* (H$_3$O)(H$_2$)Cl·2H$_2$O (No. 9): r²SCAN+rVV10 shifted to the HSE06 gap optical absorption edge at 1 μm⁻¹ (direct transitions only) 7.76 eV, calculated onset–gap separation (E$_{onset}$ − E$_{gap}$) 0.14 eV, optical absorption edge at 10 μm⁻¹ (direct transitions only) 8.02 eV, α at 589 nm (direct transitions only) 0.00 per μm, theoretical maximum power conversion efficiency of a 0.5 μm thick solar cell from direct absorption 0.0 %
* LiSrMnCl$_6$ (No. 5): r²SCAN+U+rVV10 calculated energy band gap 0.7 eV